We ran r2SCAN+rVV10 on Sr6Bi2SbI3 (C2/m) and found that its mean Bader basin volume V_Bader of Sr is 22.1 Å^3, its mean Bader basin volume V_Bader of Bi is 59.8 Å^3, its mean Bader basin volume V_Bader of Sb is 57.9 Å^3 and its mean Bader basin volume V_Bader of I is 56.3 Å^3.

When CaZnGa (Pnma) is calculated with r²SCAN, the ε″ (interband, 3 eV) is 10 and the ε″ (interband, 5 eV) is 5.1.